r2SCAN meta-GGA gives Cu₂AgZn₂ (space group P4/mbm) a colour CIELAB (L*) of 85, a colour CIELAB (a*) of 5, a colour CIELAB (b*) of 5 and a colour CIELAB (C*) of 7. r2SCAN meta-GGA gives YNiRuB₂ (space group I4̄m2) a colour CIELAB (L*) of 76, a colour CIELAB (a*) of -2, a colour CIELAB (b*) of 5 and a colour CIELAB (C*) of 5. r2SCAN+rVV10 predicts that BaGa₂As (space group Cm) has a colour CIELAB (L*) of 74, a colour CIELAB (a*) of 0.00, a colour CIELAB (b*) of 0.00 and a colour CIELAB (C*) of 1. r2SCAN meta-GGA gives Sc₄PdCu₂In (space group R3̄m) a colour CIELAB (L*) of 70, a colour CIELAB (a*) of 1, a colour CIELAB (b*) of 3 and a colour CIELAB (C*) of 3. r2SCAN meta-GGA gives Pt₄Au (space group Immm) a colour CIELAB (L*) of 89, a colour CIELAB (a*) of 0.00, a colour CIELAB (b*) of 5 and a colour CIELAB (C*) of 5. r2SCAN meta-GGA predicts that CaPtZn11 (space group C2/m) has a colour CIELAB (L*) of 86, a colour CIELAB (a*) of 1, a colour CIELAB (b*) of 4 and a colour CIELAB (C*) of 4. r2SCAN+rVV10 gives Ag₃HfTe₄ (space group P4̄3m) a colour CIELAB (L*) of 54, a colour CIELAB (a*) of 0.00, a colour CIELAB (b*) of -16 and a colour CIELAB (C*) of 16. r2SCAN meta-GGA predicts that BaCaAu₂ (space group P6₃/mmc) has a colour CIELAB (L*) of 74, a colour CIELAB (a*) of 4, a colour CIELAB (b*) of 12 and a colour CIELAB (C*) of 12. r2SCAN meta-GGA predicts that YOsGeSi (space group P2₁/m) has a colour CIELAB (L*) of 70, a colour CIELAB (a*) of 1, a colour CIELAB (b*) of -3 and a colour CIELAB (C*) of 3. r2SCAN meta-GGA gives Hf₃Pd₁₂Cu (space group P4/mmm) a colour CIELAB (L*) of 81, a colour CIELAB (a*) of -2, a colour CIELAB (b*) of -3 and a colour CIELAB (C*) of 4. r2SCAN meta-GGA predicts that PdRh₂Se₄ (space group C2/m) has a colour CIELAB (L*) of 77, a colour CIELAB (a*) of 1, a colour CIELAB (b*) of 5 and a colour CIELAB (C*) of 5. r2SCAN meta-GGA predicts that NbPdSi (space group P2₁/m) has a colour CIELAB (L*) of 77, a colour CIELAB (a*) of 1, a colour CIELAB (b*) of -1 and a colour CIELAB (C*) of 1. r2SCAN meta-GGA predicts that SrSc₂Pt₉ (space group R3̄m) has a colour CIELAB (L*) of 84, a colour CIELAB (a*) of 1, a colour CIELAB (b*) of 5 and a colour CIELAB (C*) of 5. r2SCAN meta-GGA gives La₂NiIrZn₄ (space group Amm2) a colour CIELAB (L*) of 78, a colour CIELAB (a*) of -2, a colour CIELAB (b*) of 0.00 and a colour CIELAB (C*) of 2. r2SCAN meta-GGA predicts that Sr3Ge5 (space group Cmcm) has a colour CIELAB (L*) of 72, a colour CIELAB (a*) of -1, a colour CIELAB (b*) of -5 and a colour CIELAB (C*) of 5. r2SCAN meta-GGA gives LaIr₂Zn₄ (space group P4₂/mnm) a colour CIELAB (L*) of 81, a colour CIELAB (a*) of -3, a colour CIELAB (b*) of 3 and a colour CIELAB (C*) of 4. r2SCAN meta-GGA predicts that ThCoC₂ (space group Amm2) has a colour CIELAB (L*) of 73, a colour CIELAB (a*) of 0.00, a colour CIELAB (b*) of 2 and a colour CIELAB (C*) of 2. r2SCAN meta-GGA predicts that YNi₂Sn₃ (space group I4/mmm) has a colour CIELAB (L*) of 75, a colour CIELAB (a*) of 2, a colour CIELAB (b*) of 2 and a colour CIELAB (C*) of 3. r2SCAN meta-GGA predicts that Co₂IrSi (space group F4̄3m) has a colour CIELAB (L*) of 77, a colour CIELAB (a*) of -5, a colour CIELAB (b*) of -4 and a colour CIELAB (C*) of 6. r2SCAN meta-GGA gives Ba₂PtSn₃ (space group Pmm2) a colour CIELAB (L*) of 73, a colour CIELAB (a*) of -1, a colour CIELAB (b*) of 1 and a colour CIELAB (C*) of 2. r2SCAN meta-GGA gives Nb3Pt2N (space group P4132) a colour CIELAB (L*) of 80, a colour CIELAB (a*) of -2, a colour CIELAB (b*) of 2 and a colour CIELAB (C*) of 3. r2SCAN meta-GGA predicts that CoPd2Pt (space group P4mm) has a colour CIELAB (L*) of 87, a colour CIELAB (a*) of 1, a colour CIELAB (b*) of 3 and a colour CIELAB (C*) of 4. r2SCAN meta-GGA gives Pd₄Ag₄Au₅ (space group I4/m) a colour CIELAB (L*) of 82, a colour CIELAB (a*) of 1, a colour CIELAB (b*) of 6 and a colour CIELAB (C*) of 6. r2SCAN meta-GGA gives Y₅Cu₃ (space group P4/mmm) a colour CIELAB (L*) of 78, a colour CIELAB (a*) of 0.00, a colour CIELAB (b*) of 16 and a colour CIELAB (C*) of 16. r2SCAN meta-GGA gives RbNi₄As₃ (space group P4/mmm) a colour CIELAB (L*) of 79, a colour CIELAB (a*) of 1, a colour CIELAB (b*) of 18 and a colour CIELAB (C*) of 18. r2SCAN meta-GGA gives La₂NiCu₃Ga₄ (space group P4̄m2) a colour CIELAB (L*) of 79, a colour CIELAB (a*) of 0.00, a colour CIELAB (b*) of 5 and a colour CIELAB (C*) of 5. r2SCAN meta-GGA predicts that NiPdAuIn (space group F-43m) has a colour CIELAB (L*) of 81, a colour CIELAB (a*) of -1, a colour CIELAB (b*) of 5 and a colour CIELAB (C*) of 5. r2SCAN meta-GGA gives Sr₂PdZn₅ (space group Cmcm) a colour CIELAB (L*) of 87, a colour CIELAB (a*) of -1, a colour CIELAB (b*) of 3 and a colour CIELAB (C*) of 3. r2SCAN meta-GGA predicts that Ti₃Zn (space group Pmmn) has a colour CIELAB (L*) of 80, a colour CIELAB (a*) of 0.00, a colour CIELAB (b*) of 2 and a colour CIELAB (C*) of 2. r2SCAN meta-GGA gives MgTa₃Ru₄ (space group I4/mmm) a colour CIELAB (L*) of 79, a colour CIELAB (a*) of 0.00, a colour CIELAB (b*) of -2 and a colour CIELAB (C*) of 2. r2SCAN meta-GGA gives Y₃Ni₈Zn (space group R3m) a colour CIELAB (L*) of 80, a colour CIELAB (a*) of 1, a colour CIELAB (b*) of 6 and a colour CIELAB (C*) of 6. r2SCAN meta-GGA predicts that SrNiGa₂ (space group Cmcm) has a colour CIELAB (L*) of 71, a colour CIELAB (a*) of 8, a colour CIELAB (b*) of 5 and a colour CIELAB (C*) of 10.